Computed values

BaCaMn8As4 in P2/m
functional: PBEsol+DMFT
largest long-lived d-shell local moment in the paramagnetic state: 3.757 μB
maximum instantaneous local moment of a d shell: 3.860 μB